* SiO2 on biaxially strained Si0.75Ge0.25(001) (in-plane lattice constant of Si), Si dangling bond (backed by two Si and one Ge, a centre of the Pb family) with added F near the interface, 0.9 Å into the Si0.75Ge0.25 from interface 1: HISS (remark: one site in one model; the site was built around H, so may be tight; a lower structure may be missing; not checked against measurements) Eb(F) at constant q = 0 (vs. free F atom, Eb > 0 means bound) 5.74 eV, F BE w.r.t. isolated atom (Fermi level at Si0.75Ge0.25 VB maximum, positive = bound) 5.74 eV, fluorine binding energy referenced to the isolated atom (Fermi energy at the center of the Si0.75Ge0.25 bandgap, positive if favorable) 5.74 eV, F binding energy relative to the gas-phase atom (positive when bound, electron chemical potential at the Si0.75Ge0.25 CBM) 5.45 eV
* gallium mononitride (GaN), Li–Mg complex (Li_Ga–Mg_Ga), charge -1, spin 1, about Cs symmetry, nucleus: Ga with 4 N at 1.92 to 1.96 Å, 1.92 Å from the atom with the most spin, mean of 2 alike: HSE06 ⁶⁹Ga quadrupole coupling constant 9.97 MHz, EFG asymmetry (Vxx − Vyy)/Vzz 0.40, Voronoi atomic spin population ρ -0.005 electrons, spin-up minus spin-down s occupation in the atom's PAW sphere -0.006 electrons, site-projected net spin of p character (PAW sphere) -0.012 electrons, Nd↑ − Nd↓ in the atom's PAW sphere 0.010 electrons